{"compound": "rhombohedral thallium scandium fluoride (TlScF6)", "space_group": "R-3", "method": "PET-OMat-S (machine-learned potential)", "remark": "without LO-TO splitting", "highest phonon wavenumber at q = 0 (without LO–TO splitting) [1/cm]": 559}
{"compound": "hexagonal Sr-Mg compound SrMg5", "space_group": "P6/mmm", "method": "AM05", "remark": "without LO-TO splitting", "highest phonon wavenumber at q = 0 (without LO–TO splitting) [1/cm]": 289}
{"compound": "triclinic CaGe2O5", "system": "+2% isotropic strain within the (100) plane", "method": "PET-OMat-S (machine-learned potential)", "remark": "without LO-TO splitting", "highest phonon wavenumber at q = 0 (without LO–TO splitting) [1/cm]": 774}
{"compound": "rhombohedral Zn7Se2Te5", "space_group": "R3m", "method": "r²SCAN", "remark": "without LO-TO splitting", "highest phonon wavenumber at q = 0 (without LO–TO splitting) [1/cm]": 228}
{"compound": "tetragonal Sr-Ni-Zn-Al compound SrNiZnAl2", "space_group": "I4mm", "method": "GGA-PBEsol", "remark": "without LO-TO splitting", "highest phonon wavenumber at q = 0 (without LO–TO splitting) [1/cm]": 296}
{"compound": "trigonal Ti3STe5", "space_group": "P3m1", "system": "in the Zr3STe5 lattice", "method": "rVV10", "remark": "without LO-TO splitting", "highest phonon wavenumber at q = 0 (without LO–TO splitting) [1/cm]": 265}
{"compound": "cubic Cs6OTe2", "space_group": "Fm-3m", "method": "MACE-MPA-0 (machine-learned potential)", "remark": "without LO-TO splitting", "highest phonon wavenumber at q = 0 (without LO–TO splitting) [1/cm]": 190}
{"compound": "AlY2LuO6", "space_group": "P3m1", "method": "MACE-MPA-0 (machine-learned potential)", "remark": "without LO-TO splitting", "highest phonon wavenumber at q = 0 (without LO–TO splitting) [1/cm]": 678}
{"compound": "tetragonal strontium iridium hydride (Sr2IrH5)", "space_group": "I4mm", "system": "+2.4% uniaxial deformation along [001]", "method": "PBEsol+D3(BJ)", "remark": "without LO-TO splitting", "highest phonon wavenumber at q = 0 (without LO–TO splitting) [1/cm]": 1957}
{"compound": "PbSn5Te6", "space_group": "C2/m", "method": "MACE-MPA-0 (machine-learned potential)", "remark": "without LO-TO splitting", "highest phonon wavenumber at q = 0 (without LO–TO splitting) [1/cm]": 114}
{"compound": "WFeCoSi", "space_group": "F-43m", "method": "HSE06", "remark": "without LO-TO splitting", "highest phonon wavenumber at q = 0 (without LO–TO splitting) [1/cm]": 296}
{"compound": "hexagonal lithium strontium arsenide (LiSrAs)", "space_group": "P6_3/mmc", "method": "SOGGA11", "remark": "without LO-TO splitting", "highest phonon wavenumber at q = 0 (without LO–TO splitting) [1/cm]": 466}